Calculated properties

Compound & Symmetry & System & Theory & Remark & Result \\
\hline
Ge5Si & No. 155 & point defect Sn_Si, 1 in every 8 substituted & HISS+SOC & - & calculated largest eigenvalue gap in the neighborhood of the Fermi level 0.794 eV; calculated HOMO-LUMO gap 0.794 eV \\
Ca6SnSiNF & No. 216 & - & r2SCAN & - & formation energy -1.34 eV atom⁻¹ \\
Au8Zn2Sn intermetallic & No. 12 & (100) surface plane, 14.1 Å thin film & HSE06 & doubtful: it includes the strain energy of another functional's geometry & E_surf 0.98 J/m^2 \\
tantalum silicide (TaSi2) & No. 151 & point defect Na_Si, 1 in every 18 substituted & r2SCAN & - & lattice parameter a 4.804 Å; c-axis length 6.623 Å; average distance from the impurity site to the 14 nearest atoms 2.884 Å; atomic volume change ΔΩ/Ω0 2.081 % \\